First-principles data

r2SCAN with HSE06 band edges gives Na_i in zincblende CdS (remark: a lower state may be missing) a highest stable charge of 1 e and a lowest stable charge of 0.00 e. r2SCAN with HSE06 band edges predicts that Fe_i in InN (remark: a lower state may be missing; a charge may not be stable; a further charge may be stable; this method missed its lab check) has a highest stable charge of 3 e. HSE06 gives La on In's site in InAl7N8 [Cm] (an ordered alloy) a highest stable charge of 1 e and a lowest stable charge of 0.00 e. HSE06 gives C_O in tetragonal perovskite BaO3Ti (at the 2c position, 2 × Ti at ⟨d⟩ = 1.99 Å) (remark: the perfect host is probably unstable at 0 K; a further charge may be stable) a highest stable charge of 4 e and a lowest stable charge of -2 e. DD-RSH-CAM predicts that Ti_Mg in MgO (remark: this method missed its lab check) has a highest stable charge of 2 e. r2SCAN with HSE06 band edges gives interstitial Zn in diamond cubic Si [Fd-3m] (remark: a lower state may be missing; a further charge may be stable; a charge may not be stable) a highest stable charge of 2 e. DD-RSH-CAM gives interstitial As in alpha-quartz GeO2 [P3121] (remark: a lower state may be missing; the carriers may be the host's own; a charge may not be stable; a further charge may be stable; this method missed its lab check) a highest stable charge of 5 e. HSE06 gives free-standing single layer of BiOCl with one Bi atom missing (remark: a further charge may be stable) a highest stable charge of 0.00 e and a lowest stable charge of -2 e. HSE06 predicts that Hf_Sr in cubic perovskite O3SrTi (remark: a further charge may be stable) has a highest stable charge of 2 e and a lowest stable charge of 0.00 e. DD-RSH-CAM gives a Bi substitutional on Al in α-aluminum(III) oxide a highest stable charge of 2 e. DD-RSH-CAM predicts that Mn_B in h-BN [P63/mmc] (remark: this method missed its lab check) has a highest stable charge of 1 e. DD-RSH-CAM predicts that interstitial Ti in 4H-SiC [P63mc] (remark: a lower state may be missing; this method missed its lab check) has a highest stable charge of 4 e.